Relaxed structures from a DFT study of Ti on Ge's site at the 90° Shockley partial in Ge (Fd-3m)

They can include metastable forms and reference structures, such as a clean host or a free molecule. Learned potentials proposed many of the starting structures, and made any amorphous part.

The defect in the dipole's cell (Ge575Ti, charge -1, net moment 1 μB), relaxed in r2SCAN:
576
Lattice="19.6782 -19.7375 0.0104 21.9969 19.7375 -0.0297 0 0 16.0607" pbc="T T T"
Ge 20.493 -16.855 0.01
Ge 22.776 -16.016 0.011
Ge 15.711 -13.59 0.006
Ge 22.691 -13.557 0.009
Ge 18.033 -12.75 0.011
Ge 24.971 -12.688 0.007
Ge 11.003 -10.306 0.017
Ge 18.016 -10.28 0.009
Ge 24.953 -10.244 0.005
Ge 20.341 -9.454 0.008
Ge 20.382 -6.99 0.01
Ge 27.287 -6.979 -0.001
Ge 15.735 -6.164 0.004
Ge 22.709 -6.16 0.007
Ge 29.595 -6.178 0.019
Ge 8.613 -6.143 0.009
Ge 15.843 -3.693 0.005
Ge 22.828 -3.7 0.009
Ge 29.66 -3.73 0.036
Ge 3.826 -2.874 0.017
Ge 18.218 -2.883 0.006
Ge 25.161 -2.866 0
Ge 18.536 -0.431 0.013
Ge 1.122 0.415 0.022
Ge 20.873 0.414 -0.002
Ge 28.174 2.833 0.001
Ge 35.463 2.774 -0.019
Ge 7.668 2.919 -0.005
Ge 21.157 2.867 0.008
Ge 14.357 3.016 0.018
Ge 30.584 3.603 0.02
Ge 23.502 3.701 0.01
Ge 37.774 3.675 -0.017
Ge 16.661 3.758 0.006
Ge 30.628 6.097 0.031
Ge 16.722 6.194 0.004
Ge 23.611 6.163 0.004
Ge 32.982 6.923 -0.008
Ge 19.027 7 -0.001
Ge 25.951 6.978 0.009
Ge 19.049 9.447 -0.003
Ge 25.981 9.447 0
Ge 14.459 10.25 0.015
Ge 21.351 10.28 -0.008
Ge 28.314 10.265 0.008
Ge 14.434 12.682 0.038
Ge 21.315 12.737 -0.016
Ge 28.289 12.743 -0.007
Ge 23.618 13.566 -0.015
Ge 23.52 16.026 -0.021
Ge 31.937 -2.849 0.055
Ge 3.488 -0.411 0.078
Ge 7.947 0.451 0.072
Ge 13.927 0.638 0.278
Ge 32.626 -0.505 0.822
Ge 11.606 0.647 1.308
Ge 34.886 -0.647 1.803
Ge 11.04 3 1.843
Ge 12.201 -6.084 1.944
Ge 12.239 -3.579 1.876
Ge 39.334 0.411 1.944
Ge 8.714 7.073 1.937
Ge 17.022 -16.862 2.005
Ge 19.32 -16.021 2.016
Ge 19.223 -13.562 2.014
Ge 26.122 -13.523 1.999
Ge 14.492 -12.806 2.016
Ge 21.528 -12.734 2.013
Ge 14.498 -10.307 2.01
Ge 21.502 -10.275 2.012
Ge 28.38 -10.242 1.982
Ge 16.838 -9.469 2.019
Ge 30.695 -9.489 2
Ge 9.837 -9.437 2.026
Ge 23.806 -9.437 2.014
Ge 30.695 -7.069 2.006
Ge 16.88 -6.988 2.023
Ge 23.842 -6.985 2.014
Ge 9.845 -6.926 2.012
Ge 19.227 -6.173 2.02
Ge 26.152 -6.163 2.006
Ge 5.033 -3.684 2.03
Ge 19.341 -3.705 2.025
Ge 26.253 -3.709 2.011
Ge 35.249 -3.044 2.001
Ge 21.692 -2.876 2.015
Ge 28.563 -2.9 2.041
Ge 7.356 -2.824 2.042
Ge 14.686 -2.819 1.99
Ge 21.96 -0.419 2.017
Ge 28.802 -0.435 2.002
Ge 17.5 0.416 2.043
Ge 24.32 0.416 1.986
Ge 4.257 2.89 2.012
Ge 17.722 2.872 2.016
Ge 24.646 2.868 2.018
Ge 34.143 3.508 1.992
Ge 20.042 3.699 2.016
Ge 27.033 3.663 2.023
Ge 6.503 3.772 1.98
Ge 13.27 3.895 1.999
Ge 34.147 6.035 1.993
Ge 27.118 6.141 2.016
Ge 20.148 6.156 2.008
Ge 13.297 6.301 2.009
Ge 29.478 6.938 2.047
Ge 15.609 7.027 2.011
Ge 22.466 6.993 2.009
Ge 29.501 9.438 2.02
Ge 15.614 9.453 2.015
Ge 22.5 9.455 2.003
Ge 17.907 10.272 2.003
Ge 24.82 10.284 2.004
Ge 17.869 12.715 1.994
Ge 24.795 12.751 1.997
Ge 20.152 13.555 1.991
Ge 27.115 13.586 2
Ge 20.05 16.007 1.976
Ge 22.327 16.849 1.982
Ge 21.993 19.31 1.98
Ge 32.97 -6.238 2.064
Ge 32.952 -3.796 2.081
Ge 15.183 -0.388 2.088
Ge 4.663 0.438 2.085
Ge 31.672 2.759 2.103
Ge 7.079 -0.353 2.196
Ge 31.097 0.336 2.483
Ge 11.745 -0.357 3.613
Ge 35.843 0.365 3.848
Ge 11.135 -2.765 3.912
Ge 38.222 -0.436 3.939
Ge 9.882 3.856 3.863
Ge 9.87 6.279 3.921
Ge 20.499 -16.851 4.024
Ge 22.78 -16.01 4.029
Ge 15.724 -13.584 4.018
Ge 22.684 -13.559 4.022
Ge 18.044 -12.751 4.022
Ge 24.972 -12.727 4.017
Ge 11.005 -10.305 4.028
Ge 18.022 -10.284 4.022
Ge 24.939 -10.283 4.016
Ge 20.344 -9.46 4.021
Ge 27.233 -9.462 3.998
Ge 13.335 -9.432 4.009
Ge 20.384 -6.998 4.022
Ge 27.24 -7.035 4.011
Ge 13.355 -6.926 3.987
Ge 29.55 -6.299 4.009
Ge 22.704 -6.165 4.021
Ge 8.684 -6.052 4.031
Ge 15.719 -6.134 4.029
Ge 29.577 -3.893 4.024
Ge 36.351 -3.795 4.031
Ge 15.798 -3.652 4.038
Ge 22.814 -3.707 4.021
Ge 8.672 -3.53 4.024
Ge 3.799 -2.881 4.025
Ge 18.194 -2.868 4.035
Ge 25.136 -2.881 4.017
Ge 3.461 -0.419 4.029
Ge 25.361 -0.423 4.016
Ge 1.128 0.424 3.997
Ge 27.679 0.379 3.992
Ge 35.484 2.827 3.971
Ge 14.293 2.905 3.984
Ge 21.161 2.869 4.026
Ge 7.615 3.018 4.015
Ge 16.609 3.699 4.019
Ge 23.505 3.704 4.021
Ge 37.804 3.685 3.983
Ge 16.702 6.15 4.013
Ge 23.617 6.171 4.016
Ge 32.994 6.922 4.01
Ge 19.01 6.974 4.013
Ge 25.958 6.992 4.016
Ge 12.159 7.07 4.014
Ge 19.041 9.426 4.005
Ge 12.155 9.489 4.017
Ge 25.998 9.47 4.01
Ge 14.466 10.25 4.02
Ge 21.341 10.268 4.009
Ge 28.336 10.308 4.015
Ge 14.449 12.677 4.034
Ge 21.308 12.726 3.999
Ge 28.336 12.802 4.005
Ge 16.73 13.506 4.017
Ge 23.608 13.558 4.001
Ge 23.503 16.015 3.99
Ge 18.91 16.844 3.989
Ge 31.807 -2.99 4.137
Ge 18.501 -0.414 4.098
Ge 14.041 0.442 4.069
Ge 20.868 0.415 4.056
Ge 28.16 2.818 4.057
Ge 30.602 3.584 4.144
Ge 30.636 6.089 4.082
Ge 8.044 0.63 4.301
Ge 31.214 -0.658 4.753
Ge 10.356 0.64 5.343
Ge 28.919 -0.642 5.816
Ge 34.939 -0.457 5.93
Ge 39.369 0.413 5.95
Ge 10.917 2.982 5.871
Ge 17.011 -16.864 6.03
Ge 19.313 -16.028 6.035
Ge 19.219 -13.568 6.035
Ge 26.117 -13.51 6.04
Ge 14.551 -12.744 6.027
Ge 21.523 -12.743 6.034
Ge 14.528 -10.265 6.015
Ge 21.492 -10.285 6.032
Ge 28.385 -10.258 6.001
Ge 23.796 -9.457 6.025
Ge 30.686 -9.463 6.033
Ge 9.838 -9.442 6.037
Ge 16.862 -9.448 6.028
Ge 16.897 -6.979 6.026
Ge 23.822 -7.01 6.03
Ge 30.685 -7.042 6.037
Ge 9.846 -6.936 6.035
Ge 19.24 -6.168 6.029
Ge 26.127 -6.204 6.021
Ge 12.196 -6.092 6.012
Ge 26.19 -3.768 6.03
Ge 5.012 -3.7 6.025
Ge 19.354 -3.707 6.031
Ge 12.227 -3.588 5.988
Ge 28.492 -3.025 6.013
Ge 21.703 -2.874 6.033
Ge 35.184 -2.931 6.004
Ge 7.316 -2.819 6.019
Ge 24.326 0.424 6.042
Ge 4.258 2.9 6.028
Ge 17.705 2.867 6.034
Ge 24.633 2.878 6.036
Ge 13.229 3.74 6
Ge 20.036 3.692 6.031
Ge 27.004 3.69 6.037
Ge 34.317 3.664 6.022
Ge 6.51 3.792 6.043
Ge 34.228 6.141 6.013
Ge 13.265 6.185 6.006
Ge 20.142 6.154 6.024
Ge 27.106 6.161 6.03
Ge 8.727 7.046 5.957
Ge 15.576 6.975 6.016
Ge 22.464 6.985 6.024
Ge 15.601 9.411 6.016
Ge 22.497 9.448 6.017
Ge 29.493 9.463 6.029
Ge 17.902 10.233 6.013
Ge 24.817 10.273 6.018
Ge 17.881 12.673 6.006
Ge 24.786 12.74 6.009
Ge 20.155 13.551 6.005
Ge 27.103 13.573 6.009
Ge 20.07 16.01 5.996
Ge 22.347 16.853 6.002
Ge 22.047 19.321 5.987
Ge 32.989 -6.28 6.056
Ge 32.967 -3.86 6.08
Ge 14.642 -2.817 6.073
Ge 6.793 -0.381 6.128
Ge 21.994 -0.421 6.051
Ge 4.484 0.432 6.067
Ge 17.332 0.423 6.112
Ge 31.992 2.806 6.126
Ge 29.459 6.976 6.05
Ge 14.903 -0.35 6.211
Ge 32.667 0.394 6.353
Ge 10.225 -0.389 7.622
Ge 10.854 -2.801 7.917
Ge 27.944 0.351 7.911
Ge 36.036 0.368 7.937
Ge 9.884 3.841 7.913
Ge 20.49 -16.855 8.049
Ge 22.774 -16.018 8.046
Ge 15.729 -13.57 8.044
Ge 22.688 -13.56 8.042
Ge 18.047 -12.74 8.045
Ge 24.968 -12.693 8.04
Ge 11.008 -10.297 8.047
Ge 18.022 -10.272 8.042
Ge 24.948 -10.25 8.036
Ge 13.346 -9.455 8.026
Ge 20.345 -9.45 8.041
Ge 27.25 -9.432 8.01
Ge 13.383 -6.966 8.003
Ge 20.383 -6.987 8.044
Ge 27.276 -6.992 8.028
Ge 15.739 -6.16 8.037
Ge 22.708 -6.161 8.04
Ge 29.586 -6.198 8.045
Ge 8.613 -6.14 8.039
Ge 29.627 -3.754 8.049
Ge 36.346 -3.807 7.981
Ge 8.529 -3.664 8.028
Ge 15.846 -3.69 8.039
Ge 22.82 -3.699 8.046
Ge 18.223 -2.88 8.043
Ge 25.153 -2.873 8.038
Ge 25.527 -0.426 7.99
Ge 38.342 -0.439 7.983
Ge 28.207 2.821 8.003
Ge 35.518 2.81 8.035
Ge 7.665 2.919 8.026
Ge 21.157 2.867 8.042
Ge 14.355 3.016 8.049
Ge 23.501 3.7 8.045
Ge 37.819 3.699 8.026
Ge 16.658 3.76 8.036
Ge 30.645 6.1 8.035
Ge 16.719 6.196 8.032
Ge 23.608 6.163 8.036
Ge 9.861 6.263 7.967
Ge 32.998 6.934 8.02
Ge 12.16 7.036 8.009
Ge 19.026 6.999 8.031
Ge 25.948 6.978 8.039
Ge 19.049 9.444 8.028
Ge 25.98 9.449 8.03
Ge 12.158 9.458 8.015
Ge 14.472 10.217 8.024
Ge 21.35 10.281 8.023
Ge 28.31 10.277 8.034
Ge 14.46 12.636 8.031
Ge 21.315 12.738 8.018
Ge 28.286 12.751 8.022
Ge 16.733 13.494 7.997
Ge 23.618 13.568 8.019
Ge 23.522 16.028 8.016
Ge 18.91 16.831 7.997
Ge 31.945 -3.017 8.122
Ge 3.827 -2.872 8.051
Ge 3.485 -0.41 8.119
Ge 18.546 -0.429 8.057
Ge 1.116 0.415 8.074
Ge 20.889 0.412 8.051
Ge 7.943 0.45 8.102
Ge 30.62 3.598 8.059
Ge 13.925 0.637 8.31
Ge 32.536 -0.67 8.563
Ge 11.603 0.647 9.338
Ge 34.776 -0.649 9.76
Ge 12.238 -3.577 9.907
Ge 11.039 2.999 9.873
Ge 26.12 -13.525 10.032
Ge 21.528 -12.733 10.048
Ge 14.502 -10.302 10.043
Ge 21.504 -10.275 10.046
Ge 28.376 -10.248 10.015
Ge 30.687 -9.492 10.034
Ge 23.808 -9.435 10.046
Ge 30.689 -7.073 10.041
Ge 23.847 -6.982 10.047
Ge 9.846 -6.925 10.042
Ge 26.158 -6.16 10.038
Ge 12.201 -6.083 9.975
Ge 26.261 -3.706 10.046
Ge 35.247 -3.04 10.003
Ge 14.685 -2.818 10.022
Ge 28.835 -0.446 10.046
Ge 24.412 0.405 10.034
Ge 39.323 0.404 10.04
Ge 4.257 2.888 10.047
Ge 17.719 2.878 10.049
Ge 24.665 2.864 10.039
Ge 34.168 3.519 10.035
Ge 27.052 3.648 10.038
Ge 20.042 3.701 10.049
Ge 6.502 3.77 10.013
Ge 13.268 3.895 10.03
Ge 34.154 6.044 10.025
Ge 27.126 6.133 10.034
Ge 20.146 6.158 10.04
Ge 13.296 6.3 10.04
Ge 15.608 7.026 10.042
Ge 22.465 6.994 10.041
Ge 8.712 7.068 9.97
Ge 29.501 9.446 10.034
Ge 15.614 9.451 10.045
Ge 22.499 9.456 10.034
Ge 17.906 10.27 10.032
Ge 24.82 10.284 10.034
Ge 17.868 12.712 10.026
Ge 24.794 12.75 10.03
Ge 20.151 13.554 10.025
Ge 27.114 13.585 10.033
Ge 20.05 16.005 10.016
Ge 22.326 16.849 10.02
Ge 21.987 19.309 10.042
Ge 17.021 -16.866 10.062
Ge 19.319 -16.022 10.059
Ge 19.223 -13.563 10.052
Ge 14.497 -12.801 10.051
Ge 16.841 -9.466 10.053
Ge 9.839 -9.435 10.055
Ge 16.884 -6.985 10.057
Ge 33.004 -6.368 10.069
Ge 19.232 -6.169 10.055
Ge 33.024 -3.975 10.063
Ge 5.032 -3.684 10.064
Ge 19.348 -3.701 10.062
Ge 21.703 -2.872 10.057
Ge 28.579 -2.904 10.068
Ge 7.356 -2.824 10.074
Ge 15.182 -0.387 10.12
Ge 22.02 -0.419 10.057
Ge 4.665 0.437 10.121
Ge 17.498 0.42 10.077
Ge 31.705 2.782 10.128
Ge 29.479 6.949 10.05
Ge 7.08 -0.353 10.229
Ge 31.158 0.353 10.221
Ge 11.742 -0.358 11.642
Ge 11.134 -2.766 11.942
Ge 9.883 3.854 11.894
Ge 24.977 -12.718 12.05
Ge 24.949 -10.27 12.049
Ge 13.333 -9.432 12.04
Ge 27.243 -9.445 12.031
Ge 27.263 -7.009 12.044
Ge 13.355 -6.926 12.018
Ge 29.571 -6.25 12.048
Ge 38.096 -0.45 11.988
Ge 35.625 0.271 11.968
Ge 1.136 0.423 12.042
Ge 35.43 2.765 12.035
Ge 14.292 2.906 12.014
Ge 7.617 3.017 12.046
Ge 23.517 3.699 12.045
Ge 37.758 3.653 12.025
Ge 16.699 6.159 12.05
Ge 23.622 6.167 12.042
Ge 9.87 6.277 11.953
Ge 32.99 6.921 12.041
Ge 19.009 6.978 12.045
Ge 25.966 6.984 12.039
Ge 12.158 7.069 12.045
Ge 19.037 9.429 12.038
Ge 12.153 9.487 12.05
Ge 26 9.464 12.036
Ge 21.339 10.269 12.041
Ge 28.339 10.3 12.043
Ge 21.304 12.726 12.034
Ge 28.337 12.796 12.034
Ge 16.722 13.509 12.041
Ge 23.606 13.555 12.033
Ge 23.5 16.012 12.026
Ge 18.894 16.845 12.019
Ge 20.502 -16.851 12.063
Ge 22.782 -16.007 12.063
Ge 15.703 -13.609 12.055
Ge 22.688 -13.554 12.056
Ge 18.028 -12.763 12.057
Ge 11.006 -10.307 12.058
Ge 18.018 -10.292 12.055
Ge 20.343 -9.462 12.053
Ge 20.391 -6.997 12.055
Ge 22.715 -6.157 12.055
Ge 8.684 -6.055 12.062
Ge 15.718 -6.133 12.06
Ge 29.623 -3.824 12.067
Ge 36.335 -3.791 12.055
Ge 15.798 -3.651 12.069
Ge 22.84 -3.698 12.058
Ge 8.671 -3.533 12.054
Ge 31.936 -3.11 12.054
Ge 3.796 -2.885 12.06
Ge 18.194 -2.866 12.067
Ge 25.172 -2.865 12.059
Ge 3.466 -0.421 12.067
Ge 18.511 -0.412 12.124
Ge 25.493 -0.415 12.078
Ge 14.037 0.444 12.098
Ge 20.885 0.414 12.078
Ge 27.866 0.372 12.131
Ge 28.178 2.834 12.081
Ge 21.169 2.869 12.052
Ge 30.578 3.638 12.149
Ge 16.606 3.706 12.052
Ge 30.628 6.119 12.079
Ge 14.469 10.233 12.062
Ge 14.453 12.65 12.088
Ge 31.867 -0.705 12.295
Ge 8.049 0.629 12.332
Ge 10.358 0.64 13.374
Ge 10.919 2.982 13.902
Ge 14.512 -10.289 14.045
Ge 28.384 -10.258 14.032
Ge 12.194 -6.093 14.042
Ge 12.226 -3.59 14.017
Ge 35.183 -2.925 14.035
Ge 7.317 -2.821 14.049
Ge 29.217 -0.508 14.029
Ge 34.465 -0.543 14.015
Ge 39.324 0.396 13.964
Ge 13.23 3.74 14.031
Ge 34.184 6.081 14.047
Ge 13.265 6.186 14.037
Ge 8.728 7.047 13.987
Ge 22.499 9.445 14.046
Ge 17.897 10.24 14.046
Ge 24.82 10.268 14.046
Ge 17.87 12.681 14.037
Ge 24.788 12.735 14.038
Ge 20.147 13.553 14.038
Ge 27.106 13.565 14.04
Ge 20.052 16.01 14.029
Ge 22.332 16.851 14.032
Ge 22.019 19.317 14.01
Ge 16.994 -16.877 14.059
Ge 19.3 -16.033 14.065
Ge 19.215 -13.571 14.065
Ge 26.119 -13.509 14.07
Ge 14.511 -12.778 14.058
Ge 21.523 -12.738 14.064
Ge 21.501 -10.277 14.063
Ge 16.848 -9.462 14.058
Ge 30.681 -9.462 14.063
Ge 9.836 -9.447 14.068
Ge 23.808 -9.438 14.056
Ge 16.892 -6.989 14.055
Ge 23.851 -6.983 14.061
Ge 30.679 -7.042 14.073
Ge 9.845 -6.94 14.065
Ge 32.975 -6.283 14.101
Ge 19.237 -6.173 14.058
Ge 26.164 -6.156 14.054
Ge 32.977 -3.869 14.124
Ge 5.014 -3.707 14.056
Ge 19.356 -3.71 14.059
Ge 26.278 -3.706 14.061
Ge 21.707 -2.874 14.06
Ge 28.595 -2.895 14.07
Ge 14.639 -2.818 14.102
Ge 22.009 -0.421 14.071
Ge 4.496 0.433 14.096
Ge 17.328 0.424 14.133
Ge 24.348 0.421 14.061
Ge 31.818 2.715 14.097
Ge 4.263 2.9 14.058
Ge 17.707 2.869 14.062
Ge 24.64 2.877 14.063
Ge 34.19 3.583 14.055
Ge 20.039 3.694 14.056
Ge 27.008 3.691 14.069
Ge 6.513 3.794 14.074
Ge 20.144 6.155 14.052
Ge 27.107 6.16 14.059
Ge 15.574 6.983 14.058
Ge 22.468 6.983 14.051
Ge 29.462 6.965 14.082
Ge 15.595 9.422 14.069
Ge 29.494 9.452 14.059
Ge 6.8 -0.383 14.159
Ge 14.9 -0.349 14.237
Ti 31.841 0.174 14.56
Ge 10.228 -0.39 15.654
Ge 10.854 -2.802 15.948
Ge 35.904 0.321 15.87
Ge 9.886 3.842 15.944
Ge 27.254 -9.422 16.039
Ge 13.38 -6.972 16.032
Ge 36.325 -3.809 16.018
Ge 25.486 -0.416 16.046
Ge 38.257 -0.44 15.977
Ge 27.878 0.369 15.963
Ge 9.863 6.264 15.997
Ge 12.162 7.038 16.038
Ge 12.158 9.459 16.043
Ge 16.722 13.498 16.034
Ge 18.889 16.837 16.03
Ge 13.34 -9.462 16.055
Ge 8.53 -3.666 16.058
